[r2SCAN meta-GGA] a-InZnO (In:Zn = 1:2), In atom (bonded to 6 O; 2.58 Å from the defect) at interstitial H (charge +1; as a hydroxyl; nearest metals Zn at 2.2 Å, Zn at 2.5 Å, In at 2.6 Å, In at 2.6 Å and In at 2.8 Å) (remark: not checked against measurements; a learned potential made the glass; without the cell's charged background, about 0.2 eV higher per unit of positive charge; with the core hole its sign may differ): initial-state In 1s binding energy relative to the average for indium in the defect-free film = -0.41 eV, In 1s binding energy shift without final-state effects, relative to the same atom in the absence of the defect = 0.28 eV
[r2SCAN meta-GGA] amorphous 3:2:1 indium-gallium-zinc oxide, In atom (bonded to 5 O; 2.59 Å from the defect) at an O vacancy (charge +2; the missing O was bonded to 4 In; nearest metals In at 2.3 Å, In at 2.4 Å, In at 2.6 Å, In at 2.7 Å and Ga at 3.3 Å) (remark: not checked against measurements; a learned potential made the glass; the structure isn't a minimum in HSE06; without the cell's charged background, about 0.2 eV higher per unit of positive charge; with the core hole its sign may differ): initial-state In 1s binding energy relative to the average for indium in the defect-free film = 0.07 eV, In 1s binding energy shift without final-state effects, relative to the same atom in the absence of the defect = 0.12 eV
[r2SCAN meta-GGA] a-InGaO (In:Ga = 3:1), In atom (bonded to 6 O; 3.69 Å from the defect) at interstitial H (charge +1; as a hydroxyl; nearest metals Ga at 2.5 Å, In at 2.5 Å, In at 2.6 Å, In at 2.6 Å and In at 3.1 Å) (remark: not checked against measurements; a learned potential made the glass; without the cell's charged background, about 0.2 eV higher per unit of positive charge; with the core hole its sign may differ): initial-state In 1s binding energy relative to the average for indium in the defect-free film = 0.02 eV, In 1s binding energy shift without final-state effects, relative to the same atom in the absence of the defect = -0.03 eV
[r2SCAN meta-GGA] amorphous In-Zn oxide (In:Zn = 5:1), In atom (bonded to 6 O; 2.86 Å from the defect) at interstitial H (charge -1; as a hydroxyl; nearest metals In at 2.5 Å, In at 2.5 Å, In at 2.6 Å, In at 2.9 Å and In at 2.9 Å) (remark: not checked against measurements; a learned potential made the glass; the structure isn't a minimum in HSE06; it may ionize in a larger cell; metals trap two of the electrons, and in HSE06 such forms are almost never as stable as charge +1; includes a lasting rearrangement of the glass; without the cell's charged background, about 0.2 eV higher per unit of positive charge; with the core hole its sign may differ): initial-state In 1s binding energy relative to the average for indium in the defect-free film = -0.24 eV, In 1s binding energy shift without final-state effects, relative to the same atom in the absence of the defect = -0.14 eV
[r2SCAN meta-GGA] a-InGaO (In:Ga = 2:1), In atom (bonded to 6 O; to 5 O without the defect; 2.75 Å from the defect) at interstitial H (charge -1; as a hydroxyl; nearest metals In at 2.5 Å, In at 2.7 Å, In at 2.7 Å, In at 2.7 Å and In at 2.8 Å) (remark: not checked against measurements; a learned potential made the glass; metals trap two of the electrons, and in HSE06 such forms are almost never as stable as charge +1; includes a lasting rearrangement of the glass; without the cell's charged background, about 0.2 eV higher per unit of positive charge; with the core hole its sign may differ): initial-state In 1s binding energy relative to the average for indium in the defect-free film = -0.09 eV, In 1s binding energy shift without final-state effects, relative to the same atom in the absence of the defect = 0.04 eV
[r2SCAN meta-GGA] amorphous In-Ga oxide (In:Ga = 1:5), In atom (neighbours O at 2.15, 2.16, 2.16 and 2.23 Å; H at 1.68 Å; nearest metal Ga at 2.87 Å; 1.68 Å from the defect) at an O vacancy holding one H (charge -1; as H on metal; the missing O was bonded to 1 In and 2 Ga; nearest metals Ga at 1.4 Å, Ga at 1.6 Å, In at 2.4 Å, Ga at 2.9 Å and Ga at 3.4 Å) (remark: not checked against measurements; a learned potential made the glass; metals trap two of the electrons, and in HSE06 such forms are almost never as stable as charge +1; without the cell's charged background, about 0.2 eV higher per unit of positive charge; with the core hole its sign may differ): initial-state In 1s binding energy relative to the average for indium in the defect-free film = -0.12 eV, In 1s binding energy shift without final-state effects, relative to the same atom in the absence of the defect = 0.06 eV
[r2SCAN meta-GGA] amorphous 2:3:1 indium-gallium-zinc oxide, In atom (bonded to 6 O; 3.45 Å from the defect) at an O vacancy with one H 2.6 Å away (charge -1; as H on metal; the missing O was bonded to 3 In; the metals nearest to the vacant site are In at 1.5 Å, In at 2.0 Å, In at 2.3 Å, Ga at 3.1 Å and Zn at 3.2 Å) (remark: not checked against measurements; a learned potential made the glass; metals trap two of the electrons, and in HSE06 such forms are almost never as stable as charge +1; without the cell's charged background, about 0.2 eV higher per unit of positive charge; with the core hole its sign may differ): initial-state In 1s binding energy relative to the average for indium in the defect-free film = 0.11 eV, In 1s binding energy shift without final-state effects, relative to the same atom in the absence of the defect = 0.06 eV
[r2SCAN meta-GGA] amorphous 10:1:1 indium-gallium-zinc oxide, In atom (bonded to 6 O; 3.49 Å from the defect) at an O vacancy holding two H (charge +2; as one H on metal and a hydroxyl; the missing O was bonded to 2 In and 1 Ga; nearest metals Ga at 1.8 Å, In at 2.0 Å, In at 2.3 Å, In at 3.2 Å and In at 3.5 Å) (remark: not checked against measurements; a learned potential made the glass; without the cell's charged background, about 0.2 eV higher per unit of positive charge; with the core hole its sign may differ): initial-state In 1s binding energy relative to the average for indium in the defect-free film = 0.12 eV, In 1s binding energy shift without final-state effects, relative to the same atom in the absence of the defect = -0.04 eV
[r2SCAN meta-GGA] a-InGaO (In:Ga = 1:2), In atom (with a share of the trapped electrons; neighbours O at 2.14, 2.23, 2.25 and 2.30 Å; nearest metal Ga at 2.77 Å; 2.23 Å from the defect) at an O vacancy holding one H (charge -1; as H on metal; the missing O was bonded to 3 Ga; nearest metals Ga at 1.6 Å, In at 2.2 Å, Ga at 2.3 Å, Ga at 2.9 Å and Ga at 3.4 Å) (remark: not checked against measurements; a learned potential made the glass; metals trap two of the electrons, and in HSE06 such forms are almost never as stable as charge +1; without the cell's charged background, about 0.2 eV higher per unit of positive charge; with the core hole its sign may differ): initial-state In 1s binding energy relative to the average for indium in the defect-free film = 0.02 eV, In 1s binding energy shift without final-state effects, relative to the same atom in the absence of the defect = -0.51 eV
[r2SCAN meta-GGA] amorphous In-Ga-Zn oxide (In:Ga:Zn = 5:1:6), In atom (bonded to 5 O; 2.89 Å from the defect) at an O vacancy (charge 0; the missing O was bonded to 3 In and 1 Zn; nearest metals Zn at 1.6 Å, In at 2.1 Å, In at 2.3 Å, In at 2.8 Å and In at 2.9 Å) (remark: not checked against measurements; a learned potential made the glass; with the core hole its sign may differ): initial-state In 1s binding energy relative to the average for indium in the defect-free film = 0.00 eV, In 1s binding energy shift without final-state effects, relative to the same atom in the absence of the defect = -0.06 eV
[r2SCAN meta-GGA] a-InZnO (In:Zn = 2:1), In atom (bonded to 5 O; 2.38 Å from the defect) at an O vacancy (charge +2; the missing O was bonded to 4 In and 1 Zn; nearest metals In at 2.3 Å, In at 2.3 Å, Zn at 2.4 Å, In at 2.4 Å and In at 2.5 Å) (remark: not checked against measurements; a learned potential made the glass; without the cell's charged background, about 0.2 eV higher per unit of positive charge; with the core hole its sign may differ): initial-state In 1s binding energy relative to the average for indium in the defect-free film = 0.37 eV, In 1s binding energy shift without final-state effects, relative to the same atom in the absence of the defect = -0.13 eV
[r2SCAN meta-GGA] a-InZnO (In:Zn = 1:5), In atom (bonded to 6 O; 2.63 Å from the defect) at interstitial H (charge -1; as a hydroxyl; nearest metals Zn at 2.4 Å, Zn at 2.4 Å, In at 2.6 Å, Zn at 2.7 Å and In at 2.9 Å) (remark: not checked against measurements; a learned potential made the glass; it may ionize in a larger cell; metals trap two of the electrons, and in HSE06 such forms are almost never as stable as charge +1; without the cell's charged background, about 0.2 eV higher per unit of positive charge; with the core hole its sign may differ): initial-state In 1s binding energy relative to the average for indium in the defect-free film = 0.33 eV, In 1s binding energy shift without final-state effects, relative to the same atom in the absence of the defect = 0.32 eV
[r2SCAN meta-GGA] amorphous In-Ga-Zn oxide (In:Ga:Zn = 3:1:1), In atom (bonded to 4 O; to 5 O without the defect; 3.49 Å from the defect) at an O vacancy holding two H (charge +2; as one H on metal and a hydroxyl; the missing O was bonded to 2 In and 1 Ga; nearest metals Ga at 1.7 Å, In at 2.3 Å, In at 2.9 Å, In at 3.3 Å and Zn at 3.4 Å) (remark: not checked against measurements; a learned potential made the glass; includes a lasting rearrangement of the glass; without the cell's charged background, about 0.2 eV higher per unit of positive charge; with the core hole its sign may differ): initial-state In 1s binding energy relative to the average for indium in the defect-free film = 0.60 eV, In 1s binding energy shift without final-state effects, relative to the same atom in the absence of the defect = 0.12 eV
[r2SCAN meta-GGA] amorphous 1:2:1 indium-gallium-zinc oxide, In atom (bonded to 5 O; to 6 O without the defect; 2.41 Å from the defect) at an O vacancy (charge +2; the missing O was bonded to 2 In and 1 Ga; nearest metals Ga at 2.4 Å, In at 2.4 Å, In at 2.4 Å, Zn at 3.0 Å and In at 3.6 Å) (remark: not checked against measurements; a learned potential made the glass; without the cell's charged background, about 0.2 eV higher per unit of positive charge; with the core hole its sign may differ): initial-state In 1s binding energy relative to the average for indium in the defect-free film = 0.40 eV, In 1s binding energy shift without final-state effects, relative to the same atom in the absence of the defect = 0.52 eV
[r2SCAN meta-GGA] InGaZnO₄ (amorphous, low density, 5.53 g/cm³), In atom (bonded to 5 O; 3.00 Å from the defect) at interstitial H (charge +1; as a hydroxyl; nearest metals In at 2.7 Å, In at 2.8 Å, In at 3.0 Å, Ga at 3.2 Å and Ga at 3.3 Å) (remark: not checked against measurements; a learned potential made the glass; includes a lasting rearrangement of the glass; without the cell's charged background, about 0.2 eV higher per unit of positive charge; with the core hole its sign may differ): initial-state In 1s binding energy relative to the average for indium in the defect-free film = 0.60 eV, In 1s binding energy shift without final-state effects, relative to the same atom in the absence of the defect = 0.21 eV
[r2SCAN meta-GGA] amorphous 2:1:3 indium-gallium-zinc oxide, In atom (bonded to 6 O; 3.94 Å from the defect) at an O vacancy holding two H (charge +2; as one H on metal and a hydroxyl; the missing O was bonded to 1 Ga and 3 Zn; nearest metals Zn at 1.9 Å, Zn at 2.0 Å, Zn at 2.3 Å, Ga at 3.1 Å and Zn at 3.4 Å) (remark: not checked against measurements; a learned potential made the glass; without the cell's charged background, about 0.2 eV higher per unit of positive charge; with the core hole its sign may differ): initial-state In 1s binding energy relative to the average for indium in the defect-free film = 0.39 eV, In 1s binding energy shift without final-state effects, relative to the same atom in the absence of the defect = 0.21 eV
[r2SCAN meta-GGA] amorphous In-Zn oxide (In:Zn = 1:3), In atom (bonded to 5 O; 2.78 Å from the defect) at interstitial H (charge -1; as a hydroxyl; nearest metals Zn at 2.3 Å, Zn at 2.4 Å, Zn at 2.5 Å, Zn at 2.5 Å and Zn at 2.5 Å) (remark: not checked against measurements; a learned potential made the glass; it may ionize in a larger cell; metals trap two of the electrons, and in HSE06 such forms are almost never as stable as charge +1; without the cell's charged background, about 0.2 eV higher per unit of positive charge; with the core hole its sign may differ): initial-state In 1s binding energy relative to the average for indium in the defect-free film = 0.22 eV, In 1s binding energy shift without final-state effects, relative to the same atom in the absence of the defect = 0.08 eV
[r2SCAN meta-GGA] amorphous In₂O₃ (a-In₂O₃), In atom (bonded to 5 O; 3.11 Å from the defect) at interstitial H (charge -1; as a hydroxyl; nearest metals In at 2.3 Å, In at 2.7 Å, In at 2.7 Å, In at 2.8 Å and In at 3.1 Å) (remark: not checked against measurements; a learned potential made the glass; it may ionize in a larger cell; metals trap two of the electrons, and in HSE06 such forms are almost never as stable as charge +1; includes a lasting rearrangement of the glass; without the cell's charged background, about 0.2 eV higher per unit of positive charge; with the core hole its sign may differ): initial-state In 1s binding energy relative to the average for indium in the defect-free film = -0.10 eV, In 1s binding energy shift without final-state effects, relative to the same atom in the absence of the defect = 0.08 eV
[r2SCAN meta-GGA] a-InZnO (In:Zn = 1:1), In atom (with a share of the trapped electrons; neighbours O at 2.11, 2.22, 2.27 and 2.34 Å; nearest metal Zn at 2.57 Å; 1.97 Å from the defect) at an O vacancy with one H 2.0 Å away (charge -1; as H on metal; the missing O was bonded to 3 In and 1 Zn; the metals nearest to the vacant site are Zn at 1.5 Å, In at 2.0 Å, In at 2.3 Å, In at 2.8 Å and In at 3.0 Å) (remark: not checked against measurements; a learned potential made the glass; it may ionize in a larger cell; metals trap two of the electrons, and in HSE06 such forms are almost never as stable as charge +1; without the cell's charged background, about 0.2 eV higher per unit of positive charge; with the core hole its sign may differ): initial-state In 1s binding energy relative to the average for indium in the defect-free film = 0.06 eV, In 1s binding energy shift without final-state effects, relative to the same atom in the absence of the defect = -0.05 eV
[r2SCAN meta-GGA] amorphous In-Ga-Zn oxide (In:Ga:Zn = 2:1:2), In atom (bonded to 5 O; 2.83 Å from the defect) at interstitial H (charge +1; as a hydroxyl; nearest metals Zn at 2.5 Å, Zn at 2.6 Å, In at 2.8 Å, In at 2.8 Å and In at 3.2 Å) (remark: not checked against measurements; a learned potential made the glass; includes a lasting rearrangement of the glass; without the cell's charged background, about 0.2 eV higher per unit of positive charge; with the core hole its sign may differ): initial-state In 1s binding energy relative to the average for indium in the defect-free film = 0.07 eV, In 1s binding energy shift without final-state effects, relative to the same atom in the absence of the defect = 0.41 eV
[r2SCAN meta-GGA] amorphous 4:1:1 indium-gallium-zinc oxide, In atom (bonded to 5 O; to 6 O without the defect; 3.64 Å from the defect) at two interstitial H from a split H2 (charge 0; as one H on metal and a hydroxyl; the metals nearest to either H are In at 1.8 Å, In at 2.6 Å, In at 2.6 Å, In at 2.6 Å and In at 2.7 Å) (remark: not checked against measurements; a learned potential made the glass; with the core hole its sign may differ): initial-state In 1s binding energy relative to the average for indium in the defect-free film = 0.19 eV, In 1s binding energy shift without final-state effects, relative to the same atom in the absence of the defect = -0.04 eV
[r2SCAN meta-GGA] amorphous 1:1:2 indium-gallium-zinc oxide, In atom (bonded to 6 O; 2.88 Å from the defect) at interstitial H (charge +1; as a hydroxyl; nearest metals Ga at 2.4 Å, Zn at 2.5 Å, Ga at 2.7 Å, Zn at 2.8 Å and In at 2.9 Å) (remark: not checked against measurements; a learned potential made the glass; without the cell's charged background, about 0.2 eV higher per unit of positive charge; with the core hole its sign may differ): initial-state In 1s binding energy relative to the average for indium in the defect-free film = 0.09 eV, In 1s binding energy shift without final-state effects, relative to the same atom in the absence of the defect = 0.47 eV
[r2SCAN meta-GGA] amorphous In-Ga-Zn oxide (In:Ga:Zn = 3:1:2), In atom (with a share of the trapped electrons; neighbours O at 2.28, 2.30, 2.30 and 2.45 Å; nearest metal Zn at 3.21 Å; 1.8 Å from the defect) at an O vacancy with one H 2.1 Å away (charge -1; as H on metal; the missing O was bonded to 3 In; the metals nearest to the vacant site are In at 1.8 Å, In at 2.1 Å, In at 2.5 Å, In at 3.7 Å and In at 3.7 Å) (remark: not checked against measurements; a learned potential made the glass; the structure isn't a minimum in HSE06; it may ionize in a larger cell; metals trap two of the electrons, and in HSE06 such forms are almost never as stable as charge +1; without the cell's charged background, about 0.2 eV higher per unit of positive charge; with the core hole its sign may differ): initial-state In 1s binding energy relative to the average for indium in the defect-free film = 0.09 eV, In 1s binding energy shift without final-state effects, relative to the same atom in the absence of the defect = 0.36 eV